Q: What does rVV10 give for a 2D form of Hf2 S8 Sn1 Zr1 in C2/m, no. 12 (2L)?
A: The electron effective mass is 0.37 m_e.

Q: What does rev-vdW-DF2 give for I4 Li1 Y1 in P2/m, no. 10 (remark: doubtful)?
A: The electron effective mass is 0.76 m_e.

Q: What does LDA give for a 2D form of S3 Sb2 in P-1, no. 2 (number of layers: 1)?
A: The electron effective mass is 0.58 m_e.

Task: estimate the HSE06 result for Co2 Ni1 Rb2 S4 in Fmmm, no. 69.
Answer: electron effective mass 0.86 m_e

Task: estimate the SCAN result for Al2 Ca1 Se4 in I422, no. 97.
Answer: electron effective mass 0.41 m_e

Q: What does HLE16 give for As1 P5 Sb2 Sn4 Zn4 in P1, no. 1?
A: The electron effective mass is 0.07 m_e.

Q: What does HSE06 give for Ag1 As1 Li2 S2 Se2 in Fmm2, no. 42 (remark: doubtful)?
A: The electron effective mass is 0.52 m_e.

Task: estimate the HSE06+D3 result for Al1 Cl3 in R-3, no. 148.
Answer: electron effective mass 1.27 m_e

Q: What does r²SCAN give for RaSnF6 in R-3?
A: The electron effective mass is 0.57 m_e.

Task: estimate the rVV10 result for Ge3 O4 Zn1 in Pm, no. 6.
Answer: electron effective mass 0.56 m_e

Task: estimate the N12-SX result for Ag1 Cl3 Na2 in I4/mmm, no. 139.
Answer: electron effective mass 0.40 m_e

Q: What does r2SCAN+D3(BJ) give for Cs1 K1 Na1 P1 in P-3m1, no. 164?
A: The electron effective mass is 0.20 m_e.

Q: What does r²SCAN give for YSc2Ag3S6 in P31m?
A: The electron effective mass is 0.81 m_e.

Q: What does r²SCAN give for F1 Ga1 Mo1 O4 in P4/nmm, no. 129 (remark: doubtful)?
A: The electron effective mass is 1.50 m_e.

Q: What does LDA give for Cl2 O6 P2 Te1 in P-3, no. 147?
A: The electron effective mass is 2.11 m_e.

Q: What does mBEEF give for Ag2 K1 O4 V1 in I-42m, no. 121 (remark: doubtful)?
A: The electron effective mass is 1.01 m_e.